Simulation summary

1. InGaAs (In fraction 0.25)/In0.1875Al0.3125Ga0.5As0.875P0.125 on a (001) In0.25Al0.75As substrate: HSE06 with spin–orbit coupling conduction band lineup (In0.1875Al0.3125Ga0.5As0.875P0.125 measured from In0.25Ga0.75As) 0.444 eV, valence band lineup (In0.25Ga0.75As measured from In0.1875Al0.3125Ga0.5As0.875P0.125) 0.187 eV, calculated E_g(In0.25Ga0.75As) 0.860 eV, calculated E_g(In0.1875Al0.3125Ga0.5As0.875P0.125) 1.49 eV
2. Li2CeP2(0001) (P-3m1)/SnSb2Te4(0001) (R-3m) interface: r2SCAN+rVV10 W_sep 0.411 J m⁻², d_min (film–substrate) 3.26 angstrom, interface dipole potential step ΔV -0.827 eV
3. DyCl3(001) (Cmcm)/Ba3Nb2O8(01-12) (R-3m) interface, lattice match 2: r2SCAN+rVV10 W_sep 0.986 J m⁻², d_min (film–substrate) 2.08 angstrom, interface dipole potential step ΔV 1.56 eV
4. ZnO(11-20) (P63mc)/CuBSe2(101) (I-42d) interface: r2SCAN+rVV10 W_sep 1.04 J m⁻², d_min (film–substrate) 1.94 angstrom, interface dipole potential step ΔV 0.0230 eV
5. BN(0001) (P63/mmc)/HfZrO4(101) (P-1) [baddeleyite (-101)] interface: r2SCAN+rVV10 W_sep 0.530 J m⁻², d_min (film–substrate) 1.52 angstrom, interface dipole potential step ΔV 0.644 eV
6. NbV in contact with a-ZrO2: r2SCAN with HSE06 band edges (remark: a learned potential made the glass; doubtful) p-type Schottky barrier height 4.04 eV
7. ZrTe(11-20) (P-6m2)/BaZnO2(10-10) (P3121) interface: r2SCAN+rVV10 (remark: this method failed a lab check: work of separation) W_sep 2.27 J m⁻²
8. KCl(110) (Fm-3m)/YPO4(100) (I41/amd) interface: r2SCAN+rVV10 W_sep 0.771 J m⁻², d_min (film–substrate) 2.43 angstrom, interface dipole potential step ΔV -1.82 eV
9. zincochromite (Cr2ZnO4): DFT (r2SCAN) mass per unit volume 5.39 g cm⁻³, decomposition energy (negative if stable) -58 meV/atom, crystal binding energy relative to isolated atoms 5.11 eV per atom [experiment: density 5290 kg/m³, or 5.29 g/cm³]
10. Fm-3m RbI(100) on F-43m ZnS(110): r2SCAN+rVV10 W_sep 0.252 J m⁻², d_min (film–substrate) 2.78 angstrom, interface dipole potential step ΔV -0.896 eV
11. InSe/Mo0.5W0.5S2 vdW heterojunction: r2SCAN+rVV10 binding energy per unit area 14.4 meV/Å^2, van der Waals gap 3.45 angstrom, potential step due to the interface dipole 0.0149 eV
12. Ag(111) (Fm-3m)/Sr4P2O(001) (I4/mmm) interface: r2SCAN+rVV10 (remark: this method failed a lab check: work of separation) W_sep 1.10 J m⁻²
13. MgSe/ZnSeTe (Te fraction 0.25) on a (001) CdS substrate: HSE06 with spin–orbit coupling conduction band lineup (ZnSe0.75Te0.25 measured from MgSe) -0.391 eV, valence band lineup (MgSe measured from ZnSe0.75Te0.25) -1.29 eV, calculated E_g(MgSe) 3.53 eV, calculated E_g(ZnSe0.75Te0.25) 1.85 eV
14. AlF3(11-20) (R-3c) on top of Ge(110) (Fd-3m), lattice match 2: r2SCAN+rVV10 with HSE06 band edges valence band lineup (AlF3 measured from Ge) -7.53 eV, conduction band lineup (AlF3 measured from Ge) 2.54 eV
15. ZnGa2Se4(100) (I-4)/AlInN2(100) (Pmc21) [wurtzite (11-20)] interface: r2SCAN+rVV10 W_sep 0.479 J m⁻², d_min (film–substrate) 2.50 angstrom, interface dipole potential step ΔV -0.464 eV
16. Y6WO12(10-11) (R-3)/CuGaS2(110) (I-42d) interface: r2SCAN+rVV10 W_sep 1.27 J m⁻², d_min (film–substrate) 1.84 angstrom, interface dipole potential step ΔV -2.86 eV
17. AlO2H(100) (Pnma) on top of Si(100) (Fd-3m): r2SCAN+rVV10 with HSE06 band edges valence band lineup (AlO2H measured from Si) -4.02 eV, conduction band lineup (AlO2H measured from Si) 2.72 eV
18. AlPt3 (P4/mbm, no. 127): DFT (r2SCAN) incompressibility 242 GPa
19. CsS(101) (Immm)/Bi2Te2Se(0001) (R-3m) interface: r2SCAN+rVV10 W_sep 0.207 J m⁻², d_min (film–substrate) 3.81 angstrom, interface dipole potential step ΔV -1.57 eV
20. AgIn5Se8(001) (P-42m)/RbMnF3(100) (Pm-3m) interface: r2SCAN+rVV10 W_sep 0.473 J m⁻², d_min (film–substrate) 2.43 angstrom, interface dipole potential step ΔV -0.159 eV
21. rock-salt YN (Fm-3m), (100) surface: DFT (r2SCAN) ionization energy 3.33 eV
22. YSi2(10-11) (P6/mmm)/4H SiC(11-20) interface: r2SCAN+rVV10 (remark: this method failed a lab check: work of separation) W_sep 2.09 J m⁻²
23. La2O3(01-11) (P-3m1) on top of Bi2O3(010) (P21/c): r2SCAN+rVV10 with HSE06 band edges valence band lineup (La2O3 measured from Bi2O3) -0.668 eV, conduction band lineup (La2O3 measured from Bi2O3) 1.55 eV
24. IrNi7 (Fm-3m, no. 225): DFT (r2SCAN) modulus of rigidity (G) 101 GPa, E 261 GPa
25. Fm-3m ZrB12(111) on R-3m TlSbTe2(01-12), fit 2: r2SCAN+rVV10 (remark: this method failed a lab check: work of separation) W_sep 1.41 J m⁻²
26. SiGe(110)–Ni3Ge interface: r2SCAN with HSE06 band edges n-type Schottky barrier height 0.641 eV, p-type Schottky barrier height 0.393 eV
27. Cmcm Sr2Ta2O7(010) on I-42d CuGaSe2(110): r2SCAN+rVV10 W_sep 0.795 J m⁻², d_min (film–substrate) 1.97 angstrom, interface dipole potential step ΔV -1.44 eV
28. Mg(OH)2/arsenene vdW heterojunction: r2SCAN+rVV10 with HSE06 band edges (remark: this method failed a lab check: barrier for holes) valence band lineup (arsenene measured from Mg(OH)2) 0.0221 eV
29. GdTaO4(001) (P2/c) on top of Cu2ZnSnS4(100) (I-4): r2SCAN+rVV10 with HSE06 band edges (remark: 4f levels left out) valence band lineup (GdTaO4 measured from Cu2ZnSnS4) -2.44 eV, conduction band lineup (GdTaO4 measured from Cu2ZnSnS4) 1.83 eV
30. CaF2(110) (Fm-3m)/Sr3BiN(110) (Pm-3m) interface: r2SCAN+rVV10 W_sep 0.659 J m⁻², d_min (film–substrate) 2.50 angstrom, interface dipole potential step ΔV -0.333 eV
31. Ti2AlN(0001) (P63/mmc)/AgLaOS(001) (P4/nmm) interface: r2SCAN+rVV10 (remark: this method failed a lab check: work of separation) W_sep 2.83 J m⁻²
32. SrZn2P2(0001) (P-3m1) on top of Al2O3(0001) (R-3c): r2SCAN+rVV10 with HSE06 band edges valence band lineup (SrZn2P2 measured from Al2O3) 2.80 eV, conduction band lineup (SrZn2P2 measured from Al2O3) -3.95 eV